DFT results

| Crystal | Symmetry | Case | Method | Result |
|---|---|---|---|---|
| GaNiPt2 | I4/mmm, #139 | - | SevenNet-l3i5 (machine-learned potential) | bulk modulus 197 GPa |
| BiInSe2 | R-3m, #166 | - | BLYP | bulk modulus 30 GPa |
| Rb2CuP | Cmcm | - | PET-OMAD-S (machine-learned potential) | formation energy -0.28 eV per atom |
| SnSc4GeS2 | P2/c, #13 | 2/2 SL | PET-MAD-S 1.6 (machine-learned potential) | formation energy -1.42 eV per atom |